Calculated properties

compound & case & theory & remark & result \\
\hline
C$_{2}$H$_{5}$* → C$_{2}$H$_{4}$* + H* on Al/Sc-terminated Al$_{3}$Sc(111) & - & r2SCAN+rVV10//rev-vdW-DF2 & the same calculation in rev-vdW-DF2 missed its lab check & energy barrier for the surface reaction from the adsorbed initial state 0.92 eV \\
single Sb atom on freestanding 1H-MoS$_{2}$ monolayer with two adjacent S vacancies in the top S layer & - & HSE06+rVV10 on r2SCAN+rVV10 geometries & the same calculation in r2SCAN+rVV10 missed its lab check & binding energy at the most stable site, relative to the free atom (positive = bound) 3.75 eV; penetration transition-state energy vs. free atom 2.68 eV; energy at the most stable site relative to an adatom on the pristine sheet -3.44 eV; saddle-point energy for permeation through the sheet, relative to an adatom on the pristine sheet 2.98 eV \\
gas-phase reaction V(NMe2)4 → V(NMe2)3 + NMe2 & - & ωB97M(2)//PBE0-D3(BJ) & not checked against measurements & bond dissociation energy at 298 K (as an enthalpy) 318.4 kJ/mol \\
Si–N bond cleavage in the silicon nitride cluster model Si(OH)$_{3}$-NHSiH$_{3}$ by HF with acetic acid in aqueous solution & 3 further explicit waters, etchant at 1 mol/L, its parts already together, associative path & ωB97M-V/SMD//B3LYP-D4 & this method missed its lab check; ωB97M-V's Si-N barriers are far below those from measured etch rates & Gibbs free energy barrier at 25 °C (largest rise from the reactants or any preceding minimum) 36.2 kJ/mol; log10 k (Eyring, per bond, k in s⁻¹, 25 °C, 1 M preassociated etchant) 6.5 \\
slab model of the orthorhombic Pca21 HfO$_{2}$ (011) surface (free-standing, 8 cation layers) & polar axis c, with 1 NH3 taken up on each face per 37 Å² cell & r2SCAN+rVV10 & not checked against measurements; it may have no barrier to the lower form; sensitive to the arrangement of H; only metastable & vacuum level on the side the polarization points toward minus that on the opposite side -2.41 eV \\
product complex for the gas-phase ligand-exchange reaction WCl$_{6}$ + AlH(CH$_{3}$)$_{2}$ → WHCl$_{5}$ + Al(CH$_{3}$)$_{2}$Cl & singlet & ωB97M-V//ωB97X-D3(BJ) & not checked against measurements & enthalpy minus the summed enthalpies of the isolated reactants, all at 298 K -163.8 kJ/mol \\
the gas-phase reaction Al2(CH3CH2CH2CH2)2(CH3)4 → 2 Al(CH3CH2CH2CH2)(CH3)2 & - & ωB97M(2)//PBE0-D3(BJ) & not checked against measurements & heat of dissociation at 298 K 79.2 kJ/mol \\
Hf(OMe)4 adsorbed on Mo(110), with half a layer of O in threefold hollows (2×1) & coverage 0.89 per nm², intact & r2SCAN+rVV10 & - & deformation energy of the substrate 0.56 eV; deformation energy of the adsorbate 1.66 eV; ΔE$_{int}$ of the deformed adsorbate and slab -5.07 eV; nonlocal correlation contribution to the adsorption energy (dispersion) -0.93 eV \\